First-principles data

We ran PBEsol on ZrMoN₂ (R3̄m) and found that its mean density of states in a window of roughly ±0.2 eV centred on EF is 0.530 states/eV per atom and its average band velocity magnitude at EF is 4.862 10⁵ m/s.

We ran rSCAN on a 2D sheet of InSbS₃ (remark: doubtful) and found that its electron affinity χ is 5.30 eV.

When Fe₃Co₃Ni₂ (Pmmm) (at 6 gigapascals) is calculated with PBEsol, the longest Fe bond length in the first coordination shell is 2.486 Å and the relative change in volume ΔV/V0 is -2.643 %.

We ran PBEsol on PbMgSeTe (R3m) and found that its direction-averaged hole mass mh (harmonic mean) is 0.371 mₑ.

When BaMgVO₄ (I4mm) is calculated with PBEsol, the mean density of states in a window of roughly ±0.2 eV centred on EF is 0.461 states/eV per atom, the spin polarization P close to the Fermi level is 86.40 % and the maximum spin magnetic moment on a single atom is 0.770 μB.

When Na3Pb2 (C2/m) (+4.5% shear strain between [001] and [010]) is calculated with LDA, the average nearest-neighbor distance ⟨dNN⟩ is 3.220 Å, the shortest Pb–neighbor distance in the first coordination shell is 3.198 Å and the longest Pb bond length in the first coordination shell is 3.544 Å.

We ran LDA on HfTiN₂ (P4/mmm) and found that its mean density of states in a window of roughly ±0.2 eV centred on EF is 0.382 states/eV per atom and its average band velocity magnitude at EF is 7.793 10⁵ m/s.

When CsCl-type LaZn (Pm-3m) (-1% biaxial strain in the (111) plane) is calculated with LDA, the lowest optical phonon frequency at Γ (imaginary shown as negative) is 114.0 cm-1.

We ran PBE0@PBE on HfGeSi4N8 (R3m) (-2% biaxial strain in the (10-10) plane) and found that its calculated minimum direct energy gap is 3.488 eV.

When NbPtS₄ (C2/m) is calculated with LDA, the mean density of states in a window of roughly ±0.2 eV centred on EF is 0.609 states/eV per atom.

We ran PBEsol on cubic Na₃PS₄ (+4.5% strain applied along the [111] axis) and found that its strain energy is 0.656 meV atom⁻¹ and its uniaxial stress (tension positive) is 0.301 GPa.

When Na2Bi2S3Se (Imm2) (-0.8% uniaxial strain along [001]) is calculated with PBE (remark: doubtful: the k-points may have missed a band edge, or a crossing of bands), the calculated minimum direct energy gap is 0.932 eV.

When InGaAs2 (P-4m2) (on the lattice of InGaSb2) is calculated with MACE-MPA-0 (machine-learned potential), the G_VRH is 22.07 GPa, the E_Hill is 49.12 GPa, the C11 is 54.75 GPa, the C12 is -0.85 GPa, the C13 is 10.24 GPa and the C33 is 41.45 GPa.

We ran HSE06 on InAlN₂ (P3m1) and found that its calculated bandgap is 1.92 eV. Experiment gives Al0.5In0.5N (alloy, wurtzite, P63mc) an optical gap of 2.56 eV (film, sputtered on sapphire, degenerate n-type 10^20-10^21 cm-3, Burstein-Moss shifted).

We ran LDA on SnSSe (P3m1) and found that its cell volume per atom is 23.3 Å³/atom.

When Mn2Ga4O9 (Pbam) is calculated with r2SCAN, the net magnetic moment μ is 0.53 Bohr magnetons per atom.